Crystal	System	Method	Remark	Result
cyclic CH2CH2CH2CH2CH adsorbed on Al-terminated RuAl(100)	-	r2SCAN+rVV10//rev-vdW-DF2	the same calculation in rev-vdW-DF2 missed its lab check	formation energy (against CH4(g) and H2(g)) 3.87 eV
adsorbed SiCl3 on Ru(0001)	-	rev-vdW-DF2	this method missed its lab check	formation energy (against HCl(g), SiH4(g) and H2(g)) -4.46 eV
CH3N(CH3)CH2CH adsorbed on the Si-terminated CoSi2(111) surface	-	rev-vdW-DF2	this method missed its lab check	formation energy (against CH4(g), NH3(g) and H2(g)) 2.58 eV
F interstitial in amorphous In2O3	fluoride site at q = -1, F–In bond lengths 2.13, 2.24 and 2.63 Å, EF at the CBM, referenced to ½F2	HSE06 (relaxed in HSE06)	a learned potential made the glass; not checked against measurements; one site in one model	formation energy (charge -1) -3.26 eV